Calculations on a two-dimensional (2D) nanosheet of Sb$_{2}$SeTe$_{2}$ in P$\bar{1}$ (2 monolayers) with MS1 yield an IP of 4.95 eV.
Calculations on a two-dimensional (2D) nanosheet of SrPb$_{2}$O$_{2}$Cl$_{2}$ in C2/m (layer number N = 1) with r2SCAN+rVV10 yield an IP of 6.40 eV.
With TPSS, we obtain for the ordered Ga$_{0.25}$Al$_{0.75}$As$_{0.75}$Sb$_{0.25}$ (11$\bar{2}$0) surface in P3m1 (t$_{film}$ = 10.2 Å) an IP of 5.07 eV.
Calculations on the (11-20) surface of Cd2Zn3S2Te3 in R3m (6.3 Å film) with r2SCAN yield an IP of 5.68 eV.
With WC, we obtain for a (11$\bar{2}$0) slab of RbMgCrBr$_{6}$ (thickness ~10 Å, I replacing the outermost Br atoms) an IP of 5.92 eV.
Calculations on the ordered Cd$_{0.5}$Zn$_{0.5}$GeO$_{3}$ (001) surface in C2/c (t$_{film}$ = 10.6 Å) with PBEsol yield an IP of 6.89 eV.
Calculations on a two-dimensional (2D) nanosheet of AlPSiS in P3m1 (3 monolayers) with LDA (remark: doubtful) yield an IP of 6.32 eV.
Calculations on the (100) surface of In2Al3P2As3 in Imm2 (6.1 Å film) with TASK yield an IP of 5.29 eV.
Calculations on a two-dimensional (2D) nanosheet of CrSeI in P2$_{1}$/m (2 monolayers) with TM yield an IP of 5.32 eV.
Calculations on a two-dimensional (2D) nanosheet of ordered SnS$_{0.5}$Se$_{1.5}$ in Cm (2 monolayers) with HLE16 (remark: doubtful) yield an IP of 7.50 eV.
Calculations on the (100) surface of In4GaP4Sb in Imm2 (4.2 Å film) with r2SCAN yield an IP of 4.75 eV.
Calculations on the trirutile NiTa$_{2}$O$_{6}$ (001) surface (t$_{film}$ = 4.5 Å) with r2SCAN yield an IP of 7.99 eV.